Calculated properties

DFT-r2SCAN predicts that ScTiRh₅P₂ (P4/mmm) has a total magnetic moment per atom of 0.00 Bohr magnetons per atom.

DFT-PBEsol predicts that Li₉Hg (R3̄m) has a total magnetic moment per atom of 0.00 Bohr magnetons per atom.